Computed values

Compound	Space group	System	Theory	Remark	Result
monoclinic HfO2	P21/c	Tc replacing Hf, charge +2, spin 1/2, about C1 symmetry, nucleus: O with 1 Tc at 2.00 Å and 3 Hf at 2.22 to 2.38 Å, 2.0 Å from the atom with the most spin	PBEsol on HSE06 geometries	-	¹⁷O isotropic hyperfine coupling constant -1.17 MHz; anisotropic ¹⁷O hyperfine coupling constant b (A∥ = a + 2b) -9.68 MHz; oxygen-17 quadrupole coupling constant (QCC) -4.63 MHz; ∫(ρ↑ − ρ↓) dV over the atom's Voronoi cell 0.054 electrons
rutile SnO2	P42/mnm	Cr on Sn's site, charge 0, spin 1, about D2h symmetry, nucleus: O with 3 Sn at 2.05 to 2.07 Å, 3.8 Å from the atom with the most spin, mean of 4 alike	PBEsol on HSE06 geometries	-	¹⁷O isotropic hyperfine coupling constant -3.79 MHz; anisotropic ¹⁷O hyperfine coupling constant b (A∥ = a + 2b) -0.41 MHz; oxygen-17 quadrupole coupling constant (QCC) 6.43 MHz; ∫(ρ↑ − ρ↓) dV over the atom's Voronoi cell 0.006 electrons
anatase TiO2	I41/amd	Cr replacing Ti, charge +1, spin 1/2, about Cs symmetry, nucleus: O with 1 Cr at 1.63 Å and 2 Ti at 2.24 to 2.35 Å, 1.63 Å from the atom with the most spin	DD-PBE0 on HSE06 geometries	-	¹⁷O isotropic hyperfine coupling constant 9.30 MHz; anisotropic ¹⁷O hyperfine coupling constant b (A∥ = a + 2b) 9.65 MHz; oxygen-17 quadrupole coupling constant (QCC) 2.13 MHz; ∫(ρ↑ − ρ↓) dV over the atom's Voronoi cell -0.143 electrons
ordered Hf0.5Zr0.5O2	Pc	C-Y pair (C(O)–Y(Zr)), polar orthorhombic phase, Hf and Zr in alternate (001) planes, charge 0, spin 1/2, on the O site with 2 Hf and 1 Zr at a mean 2.11 Å, about C1 symmetry, nucleus: O with 1 C at 1.42 Å, 2 Hf at 2.10 to 2.88 Å and 1 Zr at 2.19 Å, 1.42 Å from the atom with the most spin	PBEsol on HSE06 geometries	this charge is never the stable one	¹⁷O isotropic hyperfine coupling constant -6.22 MHz; anisotropic ¹⁷O hyperfine coupling constant b (A∥ = a + 2b) -23.4 MHz; oxygen-17 quadrupole coupling constant (QCC) -6.31 MHz; ∫(ρ↑ − ρ↓) dV over the atom's Voronoi cell 0.144 electrons
monoclinic ZrO2	-	F-Ga pair (F(O)–Ga(Zr)), charge -1, spin 1/2, on the O site with 3 Zr at a mean 2.09 Å, about C1 symmetry, nucleus: O with 3 Zr at 2.10 to 2.20 Å and 1 Ga at 2.27 Å, 2.27 Å from the atom with the most spin	PBEsol on HSE06 geometries	this charge is never the stable one	¹⁷O isotropic hyperfine coupling constant -70.7 MHz; anisotropic ¹⁷O hyperfine coupling constant b (A∥ = a + 2b) -5.63 MHz; ∫(ρ↑ − ρ↓) dV over the atom's Voronoi cell 0.057 electrons
alpha-quartz SiO2	P3221	B on Si's site next to interstitial Na, charge +1, spin 1/2, about C1 symmetry, nucleus: O with 1 Si at 1.67 Å and 1 Na at 2.26 Å, with the most spin	DD-PBE0 on HSE06 geometries	not fully relaxed	¹⁷O isotropic hyperfine coupling constant -54.1 MHz; anisotropic ¹⁷O hyperfine coupling constant b (A∥ = a + 2b) -137 MHz; oxygen-17 quadrupole coupling constant (QCC) -15.9 MHz; ∫(ρ↑ − ρ↓) dV over the atom's Voronoi cell 0.941 electrons
beta-Ga2O3	C2/m	Tc on Ga's site, charge +1, spin 3/2, on the Ga site with 6 O at a mean 2.00 Å, about Cs symmetry, nucleus: O with 2 Ga at 1.86 to 1.99 Å and 1 Tc at 1.97 Å, 1.97 Å from the atom with the most spin, mean of 2 alike	r²SCAN on HSE06 geometries	in a test radical the isotropic part was over 25% off the all-electron value	¹⁷O isotropic hyperfine coupling constant -5.56 MHz; anisotropic ¹⁷O hyperfine coupling constant b (A∥ = a + 2b) -3.49 MHz
alpha-Al2O3	-	Ca-Hf pair (Ca(Al)–Hf(Al)), charge +2, spin 1, about C1 symmetry, nucleus: O with 4 Al at 1.87 to 2.20 Å and 1 O at 2.14 Å, with the most spin	DD-PBE0 on HSE06 geometries	-	¹⁷O isotropic hyperfine coupling constant -31.3 MHz; anisotropic ¹⁷O hyperfine coupling constant b (A∥ = a + 2b) -44.8 MHz; oxygen-17 quadrupole coupling constant (QCC) -9.49 MHz; ∫(ρ↑ − ρ↓) dV over the atom's Voronoi cell 0.545 electrons
wurtzite ZnO	P63mc	Li on Zn's site next to Mg on Zn's site, charge 0, spin 1/2, about Cs symmetry, nucleus: O with 1 Li at 1.88 Å and 3 Zn at 1.94 to 1.95 Å, 3.41 Å from the atom with the most spin, mean of 2 alike	HSE06	-	¹⁷O isotropic hyperfine coupling constant -2.12 MHz; anisotropic ¹⁷O hyperfine coupling constant b (A∥ = a + 2b) -3.16 MHz; oxygen-17 quadrupole coupling constant (QCC) 2.74 MHz; EFG asymmetry parameter η 0.18; ∫(ρ↑ − ρ↓) dV over the atom's Voronoi cell 0.017 electrons; local p-channel spin population (PAW-sphere projection) 0.016 electrons
rock-salt MgO	-	Li-Na pair (Li(Mg)–Na(Mg)), charge -1, spin 1/2, about Cs symmetry, nucleus: O with 5 Mg at 2.07 to 2.10 Å and 1 Li at 2.14 Å, 3.07 Å from the atom with the most spin, mean of 2 alike	HSE06	HSE06, which gave the structure, may spread the hole too far	¹⁷O isotropic hyperfine coupling constant -1.64 MHz; anisotropic ¹⁷O hyperfine coupling constant b (A∥ = a + 2b) -3.72 MHz; oxygen-17 quadrupole coupling constant (QCC) -0.63 MHz; EFG asymmetry parameter η 0.42; ∫(ρ↑ − ρ↓) dV over the atom's Voronoi cell 0.020 electrons; local p-channel spin population (PAW-sphere projection) 0.018 electrons
tetragonal SrTiO3	-	Co replacing Ti, charge +1, spin 1, about C1 symmetry, nucleus: O with 1 Co at 1.75 Å, 1 Ti at 2.27 Å and 4 Sr at 2.66 to 2.83 Å, 1.75 Å from the atom with the most spin	r²SCAN on HSE06 geometries	a lower, rearranged state exists; some of the distortion may be the host's own; in a test radical the isotropic part was over 25% off the all-electron value	¹⁷O isotropic hyperfine coupling constant -19.5 MHz; anisotropic ¹⁷O hyperfine coupling constant b (A∥ = a + 2b) 14.1 MHz
rutile GeO2	-	As-As pair (As(Ge)–As(Ge)), charge +1, spin 1/2, about C2v symmetry, nucleus: O with 1 As at 1.88 Å and 2 Ge at 1.88 to 1.93 Å, 1.88 Å from the atom with the most spin, mean of 2 alike	r²SCAN on HSE06 geometries	this charge is never the stable one; in a test radical the isotropic part was over 25% off the all-electron value	¹⁷O isotropic hyperfine coupling constant -85.4 MHz; anisotropic ¹⁷O hyperfine coupling constant b (A∥ = a + 2b) -12.9 MHz